First-principles data

ScAgZn2 in Fm-3m was studied in r2SCAN (remark: without LO-TO splitting), where its highest zone-center phonon equals 248 cm⁻¹.